We ran OrbMol (a learned potential, on PBE0 structures) on the insertion of CClBr into the H$_3$C–SiH$_3$ bond and found that its activation barrier for insertion is 50.41 kJ mol⁻¹, its net energy change from reactants to products is -292.78 kJ mol⁻¹ and its singlet-triplet energy difference of the attacking reactant is 76.16 kJ mol⁻¹. We ran r2SCAN on the Cl-doped Rh Σ9(221) grain boundary (Cl replacing Rh at the open site and at the tight site) and found that its ΔE$_{seg}$ per defect is -1.90 eV, its grain boundary energy is -1.63 J/m^2, its grain boundary excess volume is 1.71 Å and its grain boundary specific resistivity is 0.7512 fΩ m².